{"formula": "AlHKP(0001) surface", "sg": "P3m1", "xc": "r2SCAN+rVV10", "surface energy per unit area [J/m^2]": 0.59}
{"formula": "Pt2ZrSn intermetallic", "sg": "Fm-3m", "case": "(111) facet, another cut", "xc": "r2SCAN", "remark": "perhaps lowered by a distortion", "surface energy per unit area [J/m^2]": 1.09}
{"formula": "La2IrSn intermetallic", "sg": "I4/mmm", "case": "(211) facet", "xc": "r2SCAN+rVV10", "remark": "perhaps lowered by a distortion", "surface energy per unit area [J/m^2]": 0.30}
{"formula": "lanthanum cobalt silicide LaCoSi3", "sg": "I4mm", "case": "(112) facet, no spin", "xc": "r2SCAN", "surface energy per unit area [J/m^2]": 1.28}